Calculated properties

r2SCAN ΔSCF gives Ru incorporated on the Si sublattice in zinc-blende SiGe (an ordered alloy, charge 0, atom: Ge with 1 Ru at 2.37 Å and 3 Si at 2.41 Å, 2.4 Å from the defect) (remark: such values missed their lab check; metastable, as the same atoms form a lower defect; one k-point can split like atoms by about 0.3 eV) a Ge 2p XPS chemical shift relative to the defect-free host of -0.30 eV, an initial-state Ge 2p binding-energy shift with respect to the pristine crystal of -0.23 eV and a screening contribution to the Ge 2p binding-energy shift with respect to the pristine crystal of -0.07 eV.
HSE06 ΔSCF on r2SCAN geometries predicts that the As–Ge complex (As_Si–Ge_Si) in 4H-SiC (4H polytype, charge +1, on the Si site with 4 C at 1.88 to 1.89 Å and the Si site with 4 C at 1.89 to 1.90 Å, atom: Ge with 4 C at 1.95 to 1.98 Å, part of the defect) (remark: such values missed their lab check) has a Ge 2p core-level binding energy shift relative to substitutional Ge on the Si site in charge state 0 of 0.45 eV.
HSE06 ΔSCF gives a Ge atom (bonded to 1 H at 1.51 Å, 1 O at 1.78 Å and 2 Ge at 2.41 to 2.42 Å; bonded to the added H; 1.0 Å into the Ge from the interface) at interstitial H (charge -1; 0.1 Å into the amorphous GeO2 from the interface) in a stack of GeO2 on Ge(001) (remark: atoms' shifts narrowly missed their lab check; one small model of the interface; includes a wider rearrangement of the stack; atoms move off their sites) a BE(Ge 2p) − mean BE(Ge 2p inside defect-free Ge) of 0.04 eV.